Simulation summary

* one N atom replacing one O atom in amorphous In-Zn oxide (In:Zn atomic ratio 2:1), O site originally coordinated by two Zn at 2.07 and 2.10 Å and two In at 2.17 and 2.32 Å: DD-PBE0 (remark: a learned potential made the glass; not checked against measurements, and a related check on crystals missed; a single hole may be bound too weakly; one site in one model) U_eff -0.01 eV
* In-Ga-Zn oxide (amorphous, 1:2:1 metal atomic ratio), O atom (of those within 4 Å) whose 1s level changes most at an O vacancy (charge 0): LAK with a full core hole on r2SCAN geometries (remark: such values missed their lab check; a learned potential made the glass; some sites include a lasting rearrangement of the glass) mean O K-edge absorption onset over 16 sites (cross-section threshold 0.25 Mb, 1 eV broadening, calibrated to the measured ZnO peak) 531.87 eV, onset energy E_onset of the O K absorption edge at 0.25 Mb (smallest of 16 site values, 1 eV broadening, calibrated against the measured ZnO peak) 530.45 eV, 16-site maximum of the O K-shell photoabsorption threshold Eth (0.25 Mb crossing, 1 eV smearing, calibrated to the experimental ZnO peak position) 532.71 eV, 1σ(E_onset) for O K-edge absorption over 16 sites 0.63 eV, mean E_onset at the O K edge (4 sites bonded to 2 Ga + 1 Zn, threshold 0.25 Mb, broadening 1 eV, calibrated to expt. ZnO peak) 532.23 eV, O K-edge XAS leading-edge position at a cross section of 0.25 Mb, averaged across the 4 absorbing atoms each bonded to 1 In, 1 Ga and 1 Zn, with 1 eV broadening and energies calibrated to the measured ZnO peak 531.65 eV
* gas-phase ion-pair formation e⁻ + AlMe(SH) → AlMe⁺ + SH⁻ + e⁻: r2SCAN-D4//ωB97X-D3(BJ) (remark: not checked against measurements) thermodynamic threshold (T = 0 K) 8.20 eV
* gas-phase dissociative ionization e⁻ + BMe3(NCMe) → BMe2(NCMe) + CH3⁺ + 2 e⁻, NCMe: acetonitrile: CCSD(T)//ωB97X-D3(BJ) (remark: not checked against measurements) thermodynamic threshold (T = 0 K) 12.58 eV
* gas-phase dissociative ionization e⁻ + PMe2(SMe) → PMe2⁺ + SMe + 2 e⁻: B2GP-PLYP-D3(BJ)//ωB97X-D3(BJ) (remark: not checked against measurements) thermodynamic threshold (T = 0 K) 10.71 eV
* cubic Cu (copper) (Fm-3m), tensile axis ∥ [111], all other σij = 0: r²SCAN (remark: past the first instability in r2SCAN) volume strain εV in tension at ε = 12.5% 7.8 %, volume strain εV in tension at ε = 15% 9.6 %, volume strain εV in tension at ε = 17.5% 11.4 %, volume strain εV in tension at ε = 18.1% 11.9 %, volume strain εV in tension at ε = 18.8% 12.3 %, volume strain εV in tension at ε = 20% 13.3 %
* one CH4 molecule on free-standing monolayer h-BN with a ten-atom hole (two fused rings) whose 8 rim atoms each carry one H, the relaxed defect's two sides differ, and one is called the upper, in its physisorption well on the upper side: r2SCAN+rVV10 largest sheet-atom displacement 0.66 Å, net spin magnetic moment μs 0.00 Bohr magnetons
* elementary step SiH2OC(CH3)(CHC(CH3)(O))(ads) → acac(ads) + SiH2(ads) on the Ru(0001) surface, acac: acetylacetonate: rev-vdW-DF2 (remark: this method missed its lab check) energy barrier for the surface reaction from the adsorbed initial state 0.58 eV
* the gas-phase reaction [Sn(OMe)4]2 → 2 Sn(OMe)4: a collision-limit estimate on PBE0-D3(BJ) (remark: not checked against measurements) upper bound on log10(k∞/s⁻¹) at 200 °C 5.4, upper bound on log10(k∞/s⁻¹) at 300 °C 8.0, upper bound on log10(k∞/s⁻¹) at 400 °C 9.7
* HF attack on a Si(GeH3)2F-GeH3 cluster representing SiGe with Si–Ge bond rupture in aqueous medium, 3 extra explicit H2O, [etchant] = 1 M, associative pathway: LC-ωPBE-D3(BJ)/SMD//B3LYP-D4 (remark: this method missed its lab check; the change with temperature is unreliable; ωB97M-V's barriers for Ge and SiGe are far above those from measured etch rates) lg(k/s⁻¹) per bond from Eyring theory at 80 °C and c(etchant) = 1 mol/L -2.5
* a-In-Ga-O (cation ratio In:Ga = 3:1), In atom (neighbours O at 2.11, 2.11, 2.17, 2.17 and 2.24 Å; nearest metal In at 3.09 Å; 2.2 Å from the defect) at an O vacancy (charge +1; the missing O was bonded to 4 In; nearest metals In at 2.0 Å, In at 2.2 Å, In at 2.3 Å, In at 3.0 Å and Ga at 3.2 Å): HSE06 on r2SCAN geometries (remark: a learned potential made the glass; it may ionize in a larger cell; this form is never the stable one in HSE06) local s spin magnetization inside the PAW sphere 0.015 electrons, p-electron spin moment of the atom within its PAW sphere 0.009 electrons, d-orbital spin population in the atom's PAW sphere 0.005 electrons
* amorphous WO3 surface bearing 4.1 OH groups per square nanometer, a model of the native oxide on W metal, reaction EtOH → OEt* + H* (by O-H scission; EtOH = ethanol), 10 Pa gas pressure, 1.46 nm² cell: transition-state theory on r2SCAN+rVV10 (remark: this method missed its lab check on sticking probabilities; one patch of a glass that a learned potential made; the product can fall back, so it assumes a further step that takes 1 s; with estimated vibrations) log10 of the site-normalized net reaction rate in s⁻¹ at 150 °C, with competing channels neglected -5.3, log10 of the site-normalized net reaction rate in s⁻¹ at 250 °C, with competing channels neglected -6.8, log10 of the site-normalized net reaction rate in s⁻¹ at 350 °C, with competing channels neglected -7.9, log10 of the site-normalized net reaction rate in s⁻¹ at 450 °C, with competing channels neglected -8.6
* P42/nmc tetragonal ZrO2, Ag on 6.25% of cation sites, compensating O vacancies on 4.69% of O sites, zero stress, one Zr30Ag2O61 special quasirandom structure (SQS): DFT-LDA (remark: not checked against measurements) average high-frequency dielectric constant ε∞ 5.56
* non-crystalline SiO2 with 4.1 surface OH groups per square nanometer, MoO2Cl2 adsorbed on a full inhibitor layer of 1,3-diisopropylimidazol-2-ylidene (bound by IiPr + H* → C9H17N2*; 0.7 per nm²), 10 Pa gas pressure, 1.45 nm² cell: transition-state theory on rev-vdW-DF2//r2SCAN+rVV10 (remark: not checked against measurements; one patch of a glass that a learned potential made; the slab has a lower form; with estimated vibrations) log₁₀ of the equilibrium fractional surface coverage of the undissociated molecule at 400 °C, reactions excluded -4.5
* gaseous OtBu, name: tert-butoxyl radical: binary-encounter-Bethe (BEB) theory on Hartree-Fock orbitals with an ωB97M-V threshold (remark: not checked against measurements) 10 eV total electron ionisation (EI) cross-section 0.0101 Å², 12 eV total electron ionisation (EI) cross-section 0.112 Å², 15 eV total electron ionisation (EI) cross-section 0.637 Å², 20 eV total electron ionisation (EI) cross-section 2.93 Å², 30 eV total electron ionisation (EI) cross-section 6.79 Å², 50 eV total electron ionisation (EI) cross-section 10.3 Å²
* gas-phase reaction SeCl(NiPr2) → SeCl + NiPr2: a collision-limit estimate on r2SCAN-D4//PBE0-D3(BJ) (remark: not checked against measurements) upper bound on log10(k∞/s⁻¹) at 200 °C -4.6, upper bound on log10(k∞/s⁻¹) at 300 °C -0.5, upper bound on log10(k∞/s⁻¹) at 400 °C 2.4
* H loss from NHN* to give N2* and H* on the N-terminated (10-11) facet of epsilon-TaN: rev-vdW-DF2 r(N···H) of the scissile bond in the transition structure 1.41 Å, transition-state imaginary-mode wavenumber with immobile slab atoms, sign dropped 1631 cm^-1, net charge on the adsorbate at the saddle point (Bader partitioning) -1.37 e, zero-point vibrational energy correction to the forward reaction barrier -0.14 eV
* TiN(001)/a-SiO2/TiN(001) MIM structure with 1.7 added oxygen atoms per nm², Ti atom (bonded to 5 N at 2.06 to 2.17 Å and 1 H at 2.09 Å; bonded to the added H; in the electrode's outer plane) at interstitial H (2.0 Å into the amorphous SiO2 from the electrode's outer plane) in a stack: LAK ΔSCF on r2SCAN geometries (remark: atoms' shifts narrowly missed their lab check; one small model of the interface) Ti 2p3/2 binding energy relative to the Fermi level, calibrated to one measured line 455.35 eV, Ti 2p CLS vs. the average BE in the defect-free electrode interior 0.38 eV
* O at the Σ13 (431)[-111] symmetric tilt grain boundary in bcc Mo, interstitial, 0.99 solute atoms per nm²: r²SCAN closest O-Mo approach 2.07 Å, Bader partial charge on the O solute -1.24 e, segregation-induced normal expansion of the grain boundary, relative to the undecorated boundary 0.05 Å
* gas-phase dissociative electron attachment e⁻ + SiMe2(CF3) → SiMe2 + CF3⁻: ωB97M-V//ωB97X-D3(BJ) (remark: not checked against measurements) thermodynamic threshold (T = 0 K) 0.80 eV
* clean Si(111)-2×2 with adatoms, band of the symmetric B-H stretch of BH3 bonded to Si (one mode per cell) at the reacting site after the step B2H6(g) → BH3* + BH3(g) (at an adatom and the nearest rest atom (bare Si and bare Si)), 1.5 nm² cell: GGA-PBEsol (remark: the product may have lower forms) band position (harmonic approximation) 2333 cm^-1
* Σ9 (114)[1-10] symmetric tilt grain boundary in diamond-cubic C: HSE (remark: not checked against measurements; a lower structure may exist) work of separation of the interface 8.26 J m⁻²
* the reaction AlHF2* → AlF2* + H* on Al-terminated Al3Ti(110): r2SCAN+rVV10//rev-vdW-DF2 (remark: this method puts whole depositions too far uphill) energy change of the surface reaction, each species adsorbed on its own 0.08 eV
* a-In-Zn-O (cation ratio In:Zn = 1:1), Zn atom (bonded to 4 O; 3.93 Å from the defect) at an O vacancy (charge 0; the missing O was bonded to 3 In; nearest metals In at 1.8 Å, In at 1.9 Å, In at 2.7 Å, Zn at 3.0 Å and Zn at 3.3 Å): r²SCAN (remark: such values missed their lab check; a learned potential made the glass) zinc-67 quadrupolar coupling C_Q -9.5 MHz, ηQ 0.56